Crystal, Symmetry, System, Method, Remark, Result
(100) Ni₂PdTi₂ surface, #127, 13.5 Å slab, r2SCAN+rVV10, -, density of states N(E) averaged over approximately E_F ± 0.2 eV 0.680 states/eV per atom
InZn₂La₂, #127, -, N12, -, calculated bandgap 0.00 eV
Ge₄Se₇O, #1, -, HSE06, -, enthalpy of mixing ΔH_mix from the P41212 end members GeO₂ and GeSe₂ 41.81 meV per atom
AlB₂, #191, "molybdenum-for-aluminum substitution, substitution level 1/24", r2SCAN, doubtful, energy of substitution -1.06 eV
AlZnPd₂Sr, #119, -, PBEsol, -, elastic modulus C33 114.6 GPa; elastic modulus C44 30.32 GPa; polycrystalline Poisson's ratio ν (Hill average) 0.375; v_L (polycrystal) 4.069 km/s; polycrystalline transverse sound velocity 1.821 km/s; θ_D from the mean sound velocity 227.3 K
TaVMn2Ir2Al2, P-4m2, "neutral Mn-on-Ta antisite, 32-atom cell", PBEsol+DMFT, -, largest local d moment surviving at long times in the paramagnet 3.068 μB; largest equal-time local magnetic moment of any d shell 3.340 μB
(110) Fe₃Ta₂La surface, #123, 6.4 Å slab, r2SCAN, -, net spin moment 0.69 Bohr magnetons per atom
Pd₂CoTi₃, #123, -, SOGGA, -, density of states N(E) averaged over approximately E_F ± 0.2 eV 1.313 states/eV per atom; spin polarisation of the electronic states near the Fermi level 3.16 %; highest spin magnetic moment among all atomic sites 0.285 μB